hydroxylated (0001) surface of α-Al$_{2}$O$_{3}$ with a bridging OH density of 15.3 nm⁻², reaction CoCp(CO)2 → Co(C5H5)(CO)* + CO (neutral ligand's displacement), surface supercell of 1.37 nm² by r2SCAN+rVV10 (remark: a structure isn't fully relaxed; its electronic state is in doubt) -> Bader charge of the reacting O atom at the transition state -1.45 e, Bader charge of the reacting Co atom at the transition state 0.87 e, Bader charge of the reacting C atom at the transition state 1.05 e